Computed values

clean Mo(110), surface Mo atom (bonded to 10 Mo, and to Cl and Si of the adsorbate; 0.2 Å above the adsorbate-free surface's top heavy atom; one of 2 alike) beside reacted Si(nPr)Cl3 (split into C3H7Si (on Mo) and 3 × Cl (on Mo)), at a coverage of 0.89/nm²
functional: r2SCAN+rVV10
remark: other products may be lower
smallest bonded Mo–Mo distance: 2.66 Å
longest Mo-Mo bond distance: 3.24 Å
Mo–Cl(ads) bond length: 2.52 Å
Mo–Si(ads) bond length: 2.67 Å